{"compound": "Ti4Pt4Sn3Si", "space_group": "Pmm2", "method": "WC", "remark": "doubtful: it includes the strain energy of another functional's geometry", "formation energy per atom [eV atom⁻¹]": -0.84}
{"compound": "Pb3SnSe4", "space_group": "R-3m", "system": "-3% biaxial strain in the (0001) plane", "method": "HISS", "volume [Å^3/atom]": 27.7}
{"compound": "NbFr2SeCl5", "space_group": "I4mm, #107", "method": "HSE", "calculated bandgap energy [eV]": 2.78}
{"compound": "ordered In0.2Ga0.8As0.8Sb0.2", "space_group": "R3m, #160", "method": "PET-OMAD-S (machine-learned potential)", "volume [Å^3/atom]": 24.8}
{"compound": "CuPb2As3", "space_group": "Cc", "method": "HSE", "volume [Å^3/atom]": 27.4}
{"compound": "Cd2GeO4", "space_group": "C2/m, #12", "method": "GGA-PBEsol", "vt (polycrystal) [km s⁻¹]": 2.178, "Debye temperature from elastic constants [K]": 321.2}
{"compound": "YAlI4", "space_group": "C2/m", "method": "DFT-LDA", "volume [Å^3/atom]": 37.1}
{"compound": "AuMo", "space_group": "P2_1/m, #11", "method": "PET-OMAD-S (machine-learned potential)", "remark": "without LO-TO splitting", "highest optical phonon frequency at Γ [1/cm]": 244}